{"compound": "Ni(cyclo[CCHCHCHCH])Cp adsorbed on Ni/Si-terminated NiSi(111)", "method": "rev-vdW-DF2", "remark": "this method missed its lab check", "formation energy referenced to solid Ni and gas-phase CH4 and H2 [eV]": 9.81}
{"compound": "SiH2OH on tetragonal MoSi2(112) with Si termination", "method": "RPBE//rev-vdW-DF2", "remark": "the same calculation in rev-vdW-DF2 missed its lab check", "reaction energy to form it from the gases H2O, SiH4 and H2 [eV]": -0.84}
{"compound": "CH3NHC adsorbed on Ru(10-11)", "method": "rev-vdW-DF2", "remark": "this method missed its lab check", "reaction energy to form it from the gases CH4, NH3 and H2 [eV]": 0.94}
{"compound": "HCO on F-precovered Mo(110) (10.7 F/nm²)", "system": "1.12 nm² cell", "method": "optB88-vdW//rev-vdW-DF2", "remark": "the same calculation in rev-vdW-DF2 missed its lab check on clean surfaces; the layer rearranges into a higher form than its reference, and a lower one may exist; the layer has a lower arrangement that the search missed", "reaction energy to form it from the gases CH4, H2O and H2 [eV]": 0.35, "shift in adsorption energy vs. the clean surface (positive if weaker) [eV]": 0.19}
{"compound": "chlorine incorporated in place of oxygen in an amorphous oxide of In, Ga and Zn in the atomic ratio 2:2:1", "system": "at an O site originally bonded to Ga at 1.83 Å, Ga at 1.87 Å, In at 2.19 Å, Fermi level at the conduction band minimum, against ½Cl2 and ½O2", "method": "HISS", "remark": "a learned potential made the glass; not checked against measurements; one site in one model", "E_f (q = +1) [eV]": 3.62, "E_f (q = -1) [eV]": 3.59}
{"compound": "F_O defect in a-In-Zn-O (In/Zn = 2/1)", "system": "at an O site originally bonded to In at 2.05 Å, In at 2.11 Å, In at 2.13 Å, Fermi level at the conduction band minimum, against ½F2 and ½O2", "method": "HSE06 (relaxed in HSE06)", "remark": "a learned potential made the glass; not checked against measurements; one site in one model", "E_f (q = +1) [eV]": -1.21, "E_f (q = -1) [eV]": -0.20}
{"compound": "CHCHCCH adsorbed on the Ir(211) surface", "method": "optB88-vdW//rev-vdW-DF2", "remark": "the same calculation in rev-vdW-DF2 missed its lab check", "formation energy referenced to gas-phase CH4 and H2 [eV]": 3.43}
{"compound": "F on O's site in amorphous In-Ga oxide (In:Ga = 3:1)", "system": "at an O site originally bonded to Ga at 1.81 Å, Ga at 1.99 Å, In at 2.10 Å, Fermi level at the conduction band minimum, against ½F2 and ½O2", "method": "HSE06", "remark": "a learned potential made the glass; not checked against measurements; one site in one model", "E_f (q = +1) [eV]": -1.05}